When GaAl₆P₇ (R3m) is calculated with PBEsol+D3(BJ), the formation energy from the elements is -0.49 eV/atom.